Relaxed structures from a DFT study of a free-standing (011) film of 6 cation layers cut from polar orthorhombic (Pca21) ZrO2; polar axis c, bare

They can include metastable forms, forms that only their symmetry keeps from distorting, and reference structures, such as a clean host or a free molecule. Many lattices were held, and may come from another functional. Learned potentials proposed many of the starting structures, and made any amorphous part.

A film (24 O and 12 Zr atoms), relaxed in r2SCAN+rVV10:
36
Lattice="5.2732 0 0 0 7.1749 0 0 0 24.3" pbc="T T F"
O 0.143 1.351 7.01
Zr 4.792 3.159 7.744
O 3.804 5.155 7.702
O 2.981 2.386 7.814
Zr 5.244 6.722 7.851
O 1.026 4.939 7.979
O 1.421 0.033 9.283
Zr 2.558 5.388 9.36
O 4.045 7.142 9.38
Zr 2.684 1.715 9.687
O 4.703 2.815 9.66
O 2.023 3.547 10.113
O 3.994 5.226 11.043
O 1.36 5.576 11.313
Zr 5.202 7.111 11.342
Zr 0.271 3.72 11.393
O 3.535 1.162 11.511
O 1.01 1.653 11.561
O 4.172 3.423 12.926
Zr 2.89 5.363 12.954
O 1.518 3.706 13.12
Zr 2.548 1.848 13.166
O 4.66 6.525 13.21
O 1.955 7.042 13.595
O 3.922 1.577 14.673
Zr 5.151 3.487 14.926
O 3.416 4.781 14.92
O 1.335 1.925 14.987
Zr 0.174 0.059 15.205
O 0.808 5.247 15.423
Zr 2.845 1.78 16.531
Zr 2.505 5.407 16.578
O 4.006 6.967 16.614
O 4.619 2.81 16.671
O 1.532 0.103 16.816
O 2.199 3.568 17.29
